First-principles data

Calculations on an ordered monolayer of the thiol C2H6S (R-SH → RS* + ½ H2, R = ethyl) on bare (100)-oriented TiN surface (3.2 molecules per nm², 2 per cell) with rev-vdW-DF2 (remark: this kind of calculation missed its lab check; such changes were mostly too negative) yield a Φ_coated − Φ_uncoated of 0.75 eV.
With rev-vdW-DF2, we obtain for an ordered monolayer of the thiol C12H26S (R-SH → RS* + ½ H2, R = dodecyl) on clean Cu(100) (5.26 molecules per nm², 2 per cell) (remark: this kind of calculation missed its lab check; without the metal adatoms that real thiolates bind; such changes were mostly too negative) a Φ_coated − Φ_uncoated of -1.83 eV.